Calculated properties

Compound, Space group, Case, Functional, Remark, Result
Ti2MoSeTe5, Cm, -, PBEsol+DMFT, -, largest long-lived d-shell local moment in the paramagnetic state 0.493 μ_B; maximum instantaneous local moment of a d shell 1.867 μ_B; quasiparticle mass enhancement factor m*/mb 1.230
orthorhombic FeGaIr2PdTi2Zn, #24, -2.4% uniaxial strain along [100], PBEsol+DMFT, -, largest long-lived d-shell local moment in the paramagnetic state 0.462 μ_B; maximum instantaneous local moment of a d shell 1.768 μ_B; quasiparticle mass enhancement factor m*/mb 1.465
V6C3N, R3, -, PBEsol+DMFT, -, largest long-lived d-shell local moment in the paramagnetic state 0.161 μ_B; maximum instantaneous local moment of a d shell 1.791 μ_B; quasiparticle mass enhancement factor m*/mb 1.273
cubic CrNiSn, #216, -, PBEsol+DMFT, not the ground state, largest long-lived d-shell local moment in the paramagnetic state 3.478 μ_B; maximum instantaneous local moment of a d shell 3.746 μ_B
monoclinic B4CoFe2Ni, #6, Pm order, PBEsol+DMFT, -, largest long-lived d-shell local moment in the paramagnetic state 0.692 μ_B; maximum instantaneous local moment of a d shell 1.808 μ_B; quasiparticle mass enhancement factor m*/mb 2.213
monoclinic Br2Cl4KMoRb, #5, -2.4% uniaxial strain along [001], PBEsol+DMFT, -, largest long-lived d-shell local moment in the paramagnetic state 1.868 μ_B; maximum instantaneous local moment of a d shell 2.284 μ_B
RuAgF6, R-3, +2.4% uniaxial strain along [0001], PBEsol+DMFT, -, largest long-lived d-shell local moment in the paramagnetic state 2.683 μ_B; maximum instantaneous local moment of a d shell 2.886 μ_B
cubic Co4PtTi, #216, -, PBEsol+DMFT, -, largest long-lived d-shell local moment in the paramagnetic state 0.635 μ_B; maximum instantaneous local moment of a d shell 1.607 μ_B; quasiparticle mass enhancement factor m*/mb 1.930
rhombohedral Al2Co4CrNi, #166, -, PBEsol+DMFT, -, largest long-lived d-shell local moment in the paramagnetic state 1.736 μ_B; maximum instantaneous local moment of a d shell 2.539 μ_B; quasiparticle mass enhancement factor m*/mb 2.451
Ti5Co4Al, P4/mmm, -, PBEsol+DMFT, -, largest long-lived d-shell local moment in the paramagnetic state 0.395 μ_B; maximum instantaneous local moment of a d shell 1.658 μ_B; quasiparticle mass enhancement factor m*/mb 1.504
rhombohedral CoIrZr2, #166, +1.5% shear strain between [110] and [001], PBEsol+DMFT, -, largest long-lived d-shell local moment in the paramagnetic state 0.714 μ_B; maximum instantaneous local moment of a d shell 1.524 μ_B; quasiparticle mass enhancement factor m*/mb 1.699
tetragonal Al5Co4Ta, #123, +0.5% biaxial strain in the (001) plane, PBEsol+DMFT, -, largest long-lived d-shell local moment in the paramagnetic state 0.187 μ_B; maximum instantaneous local moment of a d shell 1.327 μ_B; quasiparticle mass enhancement factor m*/mb 1.352
orthorhombic CrPt, #51, -1% biaxial strain in the (001) plane, PBEsol+DMFT, -, largest long-lived d-shell local moment in the paramagnetic state 3.397 μ_B; maximum instantaneous local moment of a d shell 3.675 μ_B
trigonal C3HfNbW, #156, -, PBEsol+DMFT, -, largest long-lived d-shell local moment in the paramagnetic state 0.045 μ_B; maximum instantaneous local moment of a d shell 1.649 μ_B; quasiparticle mass enhancement factor m*/mb 1.023
PdNi2, P-3m1, -0.75% biaxial strain in the (0001) plane, PBEsol+DMFT, -, largest long-lived d-shell local moment in the paramagnetic state 0.469 μ_B; maximum instantaneous local moment of a d shell 1.050 μ_B; quasiparticle mass enhancement factor m*/mb 2.682
orthorhombic NiTiO3 (nickel titanate), #62, -, PBEsol+DMFT, -, largest long-lived d-shell local moment in the paramagnetic state 1.886 μ_B; maximum instantaneous local moment of a d shell 1.919 μ_B